pyrochlore lead pyrotantalate [Fd3̄m, cubic] (external pressure of 3 GPa) was studied in AM05, where its electron effective mass equals 0.98 electron masses.
Experimentally, AlAsO4 (P3121) has a formation enthalpy of -1431.1 kJ/mol (298.15 K). Within DFT (PBEsol), AlAsO4 [P3121] is found to have a formation energy of -1.96 eV per atom.
Within DFT (PBEsol), Y2ScAlO6 [P4/mmm] (on the lattice of La2ScAlO6) (remark: doubtful) is found to have a hole mass (harmonic mean over directions) of 1.044 m_e.
Within PET-MAD-S 1.6 (machine-learned potential), Mo1 N2 Nb1 [P6̄m2, hexagonal] is found to have a volume of 10.4 Å³ per atom.
As1 Cl1 Ga2 [P6̄m2, hexagonal] (lattice fixed to that of Ga₂PCl) was studied in DFT-LDA, where its density of states within about 0.2 eV of the Fermi level equals 0.350 states/eV per atom.
Au3Ag3Sn2 [Pmm2] (-0.8% uniaxial strain along [010]) was studied in DFT (PBEsol), where its lattice constant a equals 3.039 Å, its lattice constant b equals 9.323 Å, its lattice constant c equals 5.323 Å, its density equals 12.69 g/cm³, its mean distance to the nearest neighbour equals 2.875 Å and its shortest distance from Ag to its first shell of neighbours equals 2.829 Å.
In experiments on Mg2Sn (Fm-3m), the formation enthalpy is -18.3 kcal/mol (298 K). Within r²SCAN+rVV10, antifluorite magnesium stannide is found to have a formation energy of -0.24 eV per atom.
In2Al4PAs5 [Cm] was studied in WC, where its calculated band gap equals 1.12 eV.
Ge1 O6 Zr2 [C222, orthorhombic] was studied in DFT (PBEsol) (remark: doubtful), where its hole mass (harmonic mean over directions) equals 3.175 m_e.
Within AM05, Cu2GaScO4 [P-3m1] is found to have a hole mass (harmonic mean over directions) of 1.402 m_e.
Within DFT-LDA, Mo1 N6 Nb5 [P6̄m2, hexagonal] ((0001) in-plane biaxial strain of -3%, no out-of-plane cell relaxation) is found to have a density of states within about 0.4 eV of the Fermi level of 0.256 states/eV per atom, an energy relative to the unstrained cell of 55.44 meV/atom and a mean in-plane stress, positive in tension of -30.64 GPa.
Within SevenNet-l3i5 (machine-learned potential), ordered Sn₀.₅Ge₀.₂₅Si₀.₂₅ [R3m, rhombohedral] is found to have a bulk modulus of 56 GPa.
A sheet of In4Se3S was studied in SCAN (remark: doubtful), where its hole mass (harmonic mean over directions) equals 3.285 m_e.
Within DFT (PBEsol), an atomically thin sheet of boron nitride (biaxial in-plane strain ε = +1.5%) is found to have an electron affinity of 1.42 eV.
In experiments on unstrained ZrO2 (phase not stated), the electronic permittivity is 4.8 (from refractive index squared) and the refractive index is 2.2 (average index). Within DFT (PBEsol), anatase-type ZrO2 [I41/amd] (-3% biaxial strain in the (110) plane, other dimensions held) is found to have a lowest optical phonon at the zone centre (negative if imaginary) of 23.96 cm⁻¹, a mean electronic relative permittivity of 4.484 and a long-wavelength refractive index (mean over directions) of 2.117.
Within PET-MAD-S 1.6 (machine-learned potential), ordered Si₁.₅Ge₀.₅C [P3m1, trigonal] (remark: without LO-TO splitting) is found to have a highest zone-center phonon of 801 cm⁻¹.